Computed values

## C11b MoSi2 bicrystal with Sn-for-Si substitution at its (112)[1-10] symmetric tilt boundary, number of solute atoms per unit GB area = 1.22 nm⁻²
RPBE results
remark: not checked against measurements
lowest segregation energy relative to the same kind of site in bulk MoSi2 (negative if bound): -0.87 eV